[GGA-PBEsol] ZnCdSi [P-6m2, #187], pressure: 12 GPa: DOS within ~0.2 eV of EF = 0.336 states/eV per atom
[WC] In2CaC2 [P2/m, #10], constrained to the CaGa2C2 lattice: DOS within ~0.2 eV of EF = 0.312 states/eV per atom
[LDA (VWN)] CrB-type strontium monosilicide [Cmcm, #63], (100) in-plane biaxial strain of -1.2%: DOS within ~0.2 eV of EF = 0.387 states/eV per atom
[GGA-PBE] SnZrSe4 [P-4m2, #115]: DOS within ~0.2 eV of EF = 0.196 states/eV per atom, C11 = 72.62 GPa, C12 = 83.54 GPa, C13 = 32.57 GPa, C33 = 65.31 GPa, C44 = -12.48 GPa
[AM05] Ni4GeSi3 [R3, #146], ε_biax = -3% in the (0001) plane, all other strains zero: DOS within ~0.2 eV of EF = 0.353 states/eV per atom
[GGA-PBE] CoIr2Si6 [P-3m1], +1% uniaxial strain along [1-100]: DOS within ~0.2 eV of EF = 0.331 states/eV per atom, strain energy per atom = 0.552 meV atom⁻¹, axial stress under uniaxial loading (tensile positive) = 1.227 GPa
[r2SCAN+SOC] Ru3LuC [Pm-3m, #221], ε_biax = +2.4% in the (110) plane, all other strains zero: DOS within ~0.2 eV of EF = 0.642 states/eV per atom
[GGA-PBEsol] fcc platinum: DOS within ~0.2 eV of EF = 1.756 states/eV per atom, Fermi velocity averaged over the Fermi surface = 4.396 10⁵ m/s, G_Hill = 66.42 GPa, modulus of elasticity (Hill average) = 185.2 GPa, C11 = 363.8 GPa, C12 = 257.2 GPa; vs measured: shear modulus = 61 GPa (fcc, commercial purity), Young's modulus = 172 GPa (293 K), C11 = 346 GPa (single crystal), C12 = 250.7 GPa (cubic, single crystal)
[RPBE] VPdGeSi [Pm, #6]: DOS within ~0.2 eV of EF = 0.557 states/eV per atom
[DFT-LDA] TiTaN2 [P4/mmm, #123]: DOS within ~0.2 eV of EF = 0.410 states/eV per atom, Fermi velocity averaged over the Fermi surface = 8.931 10⁵ m/s
[DFT-LDA] Ni5Ca [P6/mmm, #191]: DOS within ~0.2 eV of EF = 1.318 states/eV per atom, largest local spin magnetic moment μ_spin = 0.001 Bohr magnetons
[WC] WC-type molybdenum phosphide, (0001) in-plane biaxial strain of -2%: DOS within ~0.2 eV of EF = 0.355 states/eV per atom, Fermi velocity averaged over the Fermi surface = 6.717 10⁵ m/s, strain energy per atom = 14.62 meV atom⁻¹, half-trace of the in-plane stress tensor (compression negative) = -8.241 GPa
[PW91] WTiO5 [Amm2, #38], (001) in-plane biaxial strain of -3.6%: DOS within ~0.2 eV of EF = 0.085 states/eV per atom
[r2SCAN meta-GGA] WMo [P3m1, #156]: DOS within ~0.2 eV of EF = 0.715 states/eV per atom
[GGA-PBE] IrPtNiAl3 [P4mm] (remark: doubtful: the average over energy may be far from the value at the Fermi level itself, and can even change the other way): DOS within ~0.2 eV of EF = 0.321 states/eV per atom
[r2SCAN meta-GGA] RuPd3Pt2Si3 [Pm, #6], -2.25% axial strain along [100] at fixed cross-section: DOS within ~0.2 eV of EF = 0.376 states/eV per atom, axial stress under uniaxial loading (tensile positive) = -6.760 GPa
[DFT-LDA] Cu2AgNi [P21/m, #11], ε_biax = -3% in the (010) plane, all other strains zero: DOS within ~0.2 eV of EF = 0.454 states/eV per atom
[GGA-PBEsol] Pd3Hg [I4/mmm]: DOS within ~0.2 eV of EF = 0.869 states/eV per atom, Fermi velocity averaged over the Fermi surface = 3.165 10⁵ m/s
[SCAN] WTiO4 [I-4m2]: DOS within ~0.2 eV of EF = 0.320 states/eV per atom
[r2SCAN meta-GGA] NbW2Ta [Pmmm, #47]: DOS within ~0.2 eV of EF = 0.687 states/eV per atom, Fermi velocity averaged over the Fermi surface = 6.517 10⁵ m/s
[GGA-PBE] copper antimony diselenide (CuSbSe2) [R3m, #160], pressure: 0.5 GPa: DOS within ~0.2 eV of EF = 0.428 states/eV per atom, Fermi velocity averaged over the Fermi surface = 3.539 10⁵ m/s
[GGA-PBE] VZrBa2S6 [P-3m1, #164]: DOS within ~0.2 eV of EF = 0.372 states/eV per atom, electron spin polarization in an energy window around EF = 58.37 %, largest local spin magnetic moment μ_spin = 0.504 Bohr magnetons
[GGA-PBE] V3Ta2CN4 [P3m1, #156], (10-10) in-plane biaxial strain of -1.2%: DOS within ~0.2 eV of EF = 0.371 states/eV per atom, strain energy per atom = 6.931 meV atom⁻¹, half-trace of the in-plane stress tensor (compression negative) = -9.304 GPa
[GGA-PBEsol] rhombohedral Sb [R-3m], +4.5% shear strain between [0001] and [1-100] (remark: doubtful: the k-mesh, or the interpolation on it, may be too coarse): DOS within ~0.2 eV of EF = 0.112 states/eV per atom
[SCAN] Al2Sn [P-3m1, #164]: DOS within ~0.2 eV of EF = 0.456 states/eV per atom, Fermi velocity averaged over the Fermi surface = 14.09 10⁵ m/s
[DFT-LDA] fluorite-type cobalt disilicide: DOS within ~0.2 eV of EF = 0.333 states/eV per atom, Fermi velocity averaged over the Fermi surface = 7.623 10⁵ m/s
[WC] Ni2Pd [Immm, #71], ε_[001] = +0.75%, uniaxial: DOS within ~0.2 eV of EF = 1.718 states/eV per atom, Fermi velocity averaged over the Fermi surface = 2.288 10⁵ m/s, electron spin polarization in an energy window around EF = -82.69 %, largest local spin magnetic moment μ_spin = 0.772 Bohr magnetons
[GGA-PBEsol] AgCu4Al5 [C2/m]: DOS within ~0.2 eV of EF = 0.208 states/eV per atom
[GGA-PBEsol] NiRu3 [Immm, #71], pressure: 3 GPa: DOS within ~0.2 eV of EF = 1.098 states/eV per atom, Fermi velocity averaged over the Fermi surface = 3.488 10⁵ m/s
[GGA-PBEsol] NiZnSe2 [R-3m], -2.4% biaxial strain in the (0001) plane: DOS within ~0.2 eV of EF = 0.529 states/eV per atom, Fermi velocity averaged over the Fermi surface = 5.619 10⁵ m/s, strain energy per atom = 8.542 meV atom⁻¹, half-trace of the in-plane stress tensor (compression negative) = -3.631 GPa
[r2SCAN+rVV10] Si3Ge2Sn [P3m1]: DOS within ~0.2 eV of EF = 0.054 states/eV per atom
[GGA-PBEsol] Sn [P63/mmc], +1.6% biaxial strain in the (11-20) plane: DOS within ~0.2 eV of EF = 0.060 states/eV per atom, strain energy per atom = 4.509 meV atom⁻¹, half-trace of the in-plane stress tensor (compression negative) = 1.232 GPa